Simulation summary

Task: estimate the BEEF-vdW on rev-vdW-DF2 geometries result for an ordered monolayer of the amine C10H6F17N (R-NH2 → RNH2*, R = 1H,1H,2H,2H-perfluorodecyl) on bare Ga2O3(010) in its β phase (remark: this kind of calculation missed its lab check).
Answer: packing density with the lowest energy per molecule (out of 1.46 and 2.91) 1.46 molecules/nm²

Q: What does optB88-vdW on rev-vdW-DF2 geometries give for an ordered monolayer of the carboxylic acid C12H24O2 (R-COOH → RCOO* + ½ H2, R = undecyl) on clean silver (111) surface (remark: this kind of calculation missed its lab check)?
A: The packing density with the lowest energy per molecule (out of 3.97, 4.63 and 5.56) is 5.56 molecules/nm².